{"compound": "AlInO2", "space_group": "I4mm", "method": "WC", "mixing energy relative to InO and AlO in the I4/mmm structure [meV/atom]": -36.29}